Computed values

trigonal calcium bismuth oxide CaBi2O6(11-20) in P-31m, #162, 11.1 Å thick film | hybrid DFT (HSE06) | mean distance to the closest neighbouring atom: 2.082 Å | film thickness measured between the outermost atomic centers: 10.18 Å | minimum interatomic distance: 1.946 Å
NbW3Mo2 in Imma, (110) surface, 8.1 Å film | DFT (r2SCAN) | mean distance to the closest neighbouring atom: 2.610 Å | film thickness measured between the outermost atomic centers: 7.003 Å | minimum interatomic distance: 2.478 Å
trigonal La-Zn-In compound La3ZnIn2(10-10) in P-3m1, #164, 14.1 Å thick film | DFT (r2SCAN) | mean distance to the closest neighbouring atom: 3.260 Å | film thickness measured between the outermost atomic centers: 12.62 Å | minimum interatomic distance: 3.120 Å
tetragonal La-Co-Bi compound La4CoBi2(100) in I4/mmm, #139, 9.9 Å thick film | DFT (r2SCAN) | mean distance to the closest neighbouring atom: 2.889 Å | film thickness measured between the outermost atomic centers: 8.158 Å | minimum interatomic distance: 2.329 Å
monoclinic potassium palladium fluoride K2PdF4(110) in C2/m, #12, 15.0 Å thick film | hybrid DFT (HSE06) | mean distance to the closest neighbouring atom: 2.159 Å | film thickness measured between the outermost atomic centers: 13.90 Å | minimum interatomic distance: 1.952 Å
rhombohedral La-Zr-Zn compound La2Zr3Zn2(11-20) in R3m, #160, 5.1 Å thick film | DFT (r2SCAN) | mean distance to the closest neighbouring atom: 2.898 Å | film thickness measured between the outermost atomic centers: 3.372 Å | minimum interatomic distance: 2.768 Å
trigonal ordered W0.5Mo0.5Ru3(10-10) in P-3m1, #164, 9.4 Å thick film | DFT (r2SCAN) | mean distance to the closest neighbouring atom: 2.619 Å | film thickness measured between the outermost atomic centers: 7.736 Å | minimum interatomic distance: 2.559 Å
tetragonal sodium silver indium telluride NaAgIn2Te4(100) in I-42m, #121, 16.0 Å thick film | hybrid DFT (HSE06) | mean distance to the closest neighbouring atom: 2.795 Å | film thickness measured between the outermost atomic centers: 16.49 Å | minimum interatomic distance: 2.620 Å
rhombohedral ordered Sc0.4In0.6N(11-20) in R3m, #160, 5.2 Å thick film | hybrid DFT (HSE06) | mean distance to the closest neighbouring atom: 2.043 Å | film thickness measured between the outermost atomic centers: 3.664 Å | minimum interatomic distance: 1.976 Å
tetragonal scandium germanide ScGe(001) in I41/amd, #141, 10.0 Å thick film | DFT (r2SCAN) | mean distance to the closest neighbouring atom: 2.762 Å | film thickness measured between the outermost atomic centers: 7.597 Å | minimum interatomic distance: 2.756 Å
Li-Cu-Sn compound Li2CuSn2, (001) surface slab, ≈10 Å thick, Li → Zn substitution at the outermost Li sites | DFT-PBEsol | mean distance to the closest neighbouring atom: 2.609 Å | height difference Δz between the highest and lowest atoms: 7.917 Å | first-neighbor distance from a substitutional site to the film's host atoms: 2.548 Å
orthorhombic HgCs2ClBr3(100) in Immm, #71, 8.2 Å thick film | hybrid DFT (HSE06) | mean distance to the closest neighbouring atom: 2.952 Å | film thickness measured between the outermost atomic centers: 6.012 Å | minimum interatomic distance: 2.594 Å
tetragonal Ni-Au compound NiAu3(110) in P4/mmm, #123, 8.2 Å thick film | DFT-PBEsol | mean distance to the closest neighbouring atom: 2.638 Å | film thickness measured between the outermost atomic centers: 6.128 Å | minimum interatomic distance: 2.533 Å
Mg4YCu2 in R-3m, (10-11) surface, 4.1 Å film | DFT (r2SCAN) | mean distance to the closest neighbouring atom: 2.672 Å | film thickness measured between the outermost atomic centers: 4.143 Å | minimum interatomic distance: 2.634 Å
orthorhombic tantalum rhodium phosphide TaRhP(001) in Pnma, #62, 7.1 Å thick film | DFT (r2SCAN) | mean distance to the closest neighbouring atom: 2.422 Å | film thickness measured between the outermost atomic centers: 5.651 Å | minimum interatomic distance: 2.293 Å
NaLi2Sb in Fm-3m, (110) surface, 21.5 Å film | hybrid DFT (HSE06) | mean distance to the closest neighbouring atom: 2.879 Å | film thickness measured between the outermost atomic centers: 19.50 Å | minimum interatomic distance: 2.756 Å
rhombohedral lithium tin sulfide LiSnS2(10-10) in R-3m, #166, 5.4 Å thick film | DFT (r2SCAN) | mean distance to the closest neighbouring atom: 2.436 Å | film thickness measured between the outermost atomic centers: 4.476 Å | minimum interatomic distance: 2.280 Å
rhombohedral CaGe2As2 in R-3m, #166, freestanding sheet, layer number N = 1 | r²SCAN+rVV10 | mean distance to the closest neighbouring atom: 2.649 Å | height difference Δz between the highest and lowest atoms: 6.482 Å | lattice parameter a: 3.851 Å
strontium palladium silicide SrPd4Si4, (100) surface slab, ≈8-Å-thick layer with the outermost Pd substituted by Ni, indices in the ordered crystal's lattice basis | DFT-PBEsol | mean distance to the closest neighbouring atom: 2.374 Å | height difference Δz between the highest and lowest atoms: 6.931 Å | first-neighbor distance from a substitutional site to the film's host atoms: 2.197 Å
orthorhombic Sc-Cu-Sn compound Sc2Cu2Sn(100) in Cmmm, #65, 8.3 Å thick film | DFT (r2SCAN) | mean distance to the closest neighbouring atom: 2.585 Å | film thickness measured between the outermost atomic centers: 6.200 Å | minimum interatomic distance: 2.431 Å
tetragonal magnesium platinum palladium boride Mg2Pt4Pd2B(101) in I4/mmm, #139, 13.9 Å thick film | DFT (r2SCAN) | mean distance to the closest neighbouring atom: 2.238 Å | film thickness measured between the outermost atomic centers: 11.81 Å | minimum interatomic distance: 2.049 Å
triclinic lanthanum cobalt nitride LaCoN3(100) in P-1, #2, 12.1 Å thick film | hybrid DFT (HSE06) | mean distance to the closest neighbouring atom: 1.647 Å | film thickness measured between the outermost atomic centers: 11.20 Å | minimum interatomic distance: 1.146 Å
tetragonal RuCs2O2Cl4(100) in I4/mmm, #139, 3.6 Å thick film | hybrid DFT (HSE06) | mean distance to the closest neighbouring atom: 2.389 Å | film thickness measured between the outermost atomic centers: 3.397 Å | minimum interatomic distance: 1.694 Å
tetragonal Ag2MgSiS4(100) in I-42m, #121, 8.2 Å thick film | hybrid DFT (HSE06) | mean distance to the closest neighbouring atom: 2.233 Å | film thickness measured between the outermost atomic centers: 8.530 Å | minimum interatomic distance: 2.092 Å
NiAu in P4/nmm, (001) surface, 13.9 Å film | DFT (r2SCAN) | mean distance to the closest neighbouring atom: 2.530 Å | film thickness measured between the outermost atomic centers: 11.89 Å | minimum interatomic distance: 2.400 Å
CuSbS2 in C2/c, (110) surface, 14.7 Å film | DFT-PBEsol | mean distance to the closest neighbouring atom: 2.310 Å | film thickness measured between the outermost atomic centers: 12.81 Å | minimum interatomic distance: 2.194 Å
hexagonal palladium nickel germanide PdNiGe(10-10) in P-62m, #189, 10.8 Å thick film | DFT (r2SCAN) | mean distance to the closest neighbouring atom: 2.389 Å | film thickness measured between the outermost atomic centers: 9.335 Å | minimum interatomic distance: 2.322 Å
orthorhombic Pd-Au-Zn compound Pd6AuZn2(001) in Fmmm, #69, 12.0 Å thick film | DFT (r2SCAN) | mean distance to the closest neighbouring atom: 2.654 Å | film thickness measured between the outermost atomic centers: 10.33 Å | minimum interatomic distance: 2.645 Å
Sr5CaZn6 in Cmmm, (010) surface, 8.0 Å film | DFT (r2SCAN) | mean distance to the closest neighbouring atom: 3.186 Å | film thickness measured between the outermost atomic centers: 5.500 Å | minimum interatomic distance: 3.055 Å
tetragonal V-Cr-Al compound VCr4Al(101) in P4/mmm, #123, 8.2 Å thick film | DFT-PBEsol | mean distance to the closest neighbouring atom: 2.335 Å | film thickness measured between the outermost atomic centers: 6.877 Å | minimum interatomic distance: 2.147 Å
PtCoGe, (010) film, about 9 Å thick (on the ordered crystal's own axes), with Ru for the outermost Co | DFT-PBEsol | mean distance to the closest neighbouring atom: 2.411 Å | height difference Δz between the highest and lowest atoms: 7.731 Å | first-neighbor distance from a substitutional site to the film's host atoms: 2.438 Å
TaCu5, (101) film, about 10 Å thick ({301} on the underlying tetragonal axes), with Ag for the outermost Cu | DFT-PBEsol | mean distance to the closest neighbouring atom: 2.530 Å | height difference Δz between the highest and lowest atoms: 9.973 Å | first-neighbor distance from a substitutional site to the film's host atoms: 2.581 Å